First-principles data

Ta2Se5 (Cmmm, orthorhombic), at 1.5 GPa by LAK (remark: doubtful: the average over energy may be far from the value at the Fermi level itself, and can even change the other way) -> density of states within about 0.2 eV of the Fermi level 0.537 states/eV per atom
Ru2Se3Te (P3m1, trigonal) by PBE+D3(BJ) -> density of states within about 0.2 eV of the Fermi level 0.797 states/eV per atom
Cr2WMoN4 (Pmm2, orthorhombic), +0.75% biaxial strain in the (001) plane by r2SCAN meta-GGA -> density of states within about 0.2 eV of the Fermi level 0.422 states/eV per atom, spin polarisation near the Fermi level 68.64 %, largest spin moment on one atom 2.303 μB
D019 Fe3Sn (P63/mmc, hexagonal), +1% biaxial strain in the (0001) plane, other dimensions held by DFT (PBE) -> density of states within about 0.2 eV of the Fermi level 0.616 states/eV per atom, spin polarisation near the Fermi level -4.61 %, largest spin moment on one atom 2.384 μB, energy relative to the unstrained cell 1.804 meV/atom, mean in-plane stress, positive in tension 2.264 GPa; vs experiment: unstrained Fe3Sn (D0_19, P63/mmc): ordered moment = 2.27 μB (for Fe, 77 K)